DFT results

* CaPdNiAl₅ in No. 44: SevenNet-0 (machine-learned potential) shear modulus (Hill average) 25.64 GPa, Young's modulus (Hill average) 69.82 GPa, Poisson's ratio (Hill average) 0.362, longitudinal speed of sound in a polycrystal 5.451 km/s, transverse speed of sound in a polycrystal 2.538 km/s, elastic Debye temperature 326.3 K
* SiTeI in No. 12: rVV10 shear modulus (Hill average) 10.59 GPa, Young's modulus (Hill average) 27.06 GPa, Poisson's ratio (Hill average) 0.278
* CdPbS₂ in No. 12: PET-OMat-S (machine-learned potential) shear modulus (Hill average) 24.11 GPa, Young's modulus (Hill average) 63.52 GPa, Poisson's ratio (Hill average) 0.318, longitudinal speed of sound in a polycrystal 3.684 km/s, transverse speed of sound in a polycrystal 1.905 km/s, elastic Debye temperature 220.2 K
* B8 magnesium telluride: PBEsol shear modulus (Hill average) 23.29 GPa, Young's modulus (Hill average) 60.46 GPa, elastic constant C11 81.62 GPa, elastic constant C12 37.90 GPa, elastic constant C13 28.54 GPa, elastic constant C33 96.26 GPa
* SrPt₂In₂ in No. 11: SevenNet-l3i5 (machine-learned potential) shear modulus (Hill average) 10.53 GPa, Young's modulus (Hill average) 30.11 GPa, Poisson's ratio (Hill average) 0.430
* Cd₃HgSeTe₃ in No. 8: PBEsol shear modulus (Hill average) 13.91 GPa, Young's modulus (Hill average) 37.70 GPa, Poisson's ratio (Hill average) 0.355, longitudinal speed of sound in a polycrystal 3.122 km/s, transverse speed of sound in a polycrystal 1.481 km/s, elastic Debye temperature 155.1 K
* Cd₂Zn₂Hg₂S₅Te in No. 1: PET-OMat-S (machine-learned potential) shear modulus (Hill average) 19.76 GPa, Young's modulus (Hill average) 52.59 GPa, highest zone-centre vibration of the computed cell 288.5 cm⁻¹, energy of mixing from Cd2Zn4S5Te and Cd2Hg4S5Te in the P3 structure 4.295 meV/atom, Poisson's ratio (Hill average) 0.331, longitudinal speed of sound in a polycrystal 3.728 km/s
* YScNb₂O₈ in No. 3: MACE-MPA-0 (machine-learned potential) shear modulus (Hill average) 32.87 GPa, Young's modulus (Hill average) 90.48 GPa, highest zone-centre vibration of the computed cell 770.7 cm⁻¹, Poisson's ratio (Hill average) 0.376, longitudinal speed of sound in a polycrystal 5.818 km/s, transverse speed of sound in a polycrystal 2.591 km/s
* Hf4Te3SeH4I4 in R3m: MACE-MPA-0+D3(BJ) (machine-learned potential) shear modulus (Hill average) 25.23 GPa, Young's modulus (Hill average) 60.82 GPa, elastic constant C11 120.8 GPa, elastic constant C12 33.91 GPa, elastic constant C13 3.28 GPa, elastic constant C33 41.32 GPa
* HfTi5V2N4 in Pm: GFN1-xTB (tight binding) shear modulus (Hill average) 84.14 GPa, Young's modulus (Hill average) 219.4 GPa, Poisson's ratio (Hill average) 0.304
* Ti₃Pt₂NiSi₃ in No. 44: SevenNet-l3i5+D3(BJ) (machine-learned potential) shear modulus (Hill average) 50.08 GPa, Young's modulus (Hill average) 137.5 GPa, Poisson's ratio (Hill average) 0.373, longitudinal speed of sound in a polycrystal 5.564 km/s, transverse speed of sound in a polycrystal 2.503 km/s, elastic Debye temperature 336.2 K
* Hf₂CuZn₆ in No. 164: PET-OMat-S (machine-learned potential) shear modulus (Hill average) 25.48 GPa, Young's modulus (Hill average) 70.57 GPa, elastic constant C11 154.5 GPa, elastic constant C12 73.64 GPa, elastic constant C13 84.57 GPa, elastic constant C33 126.0 GPa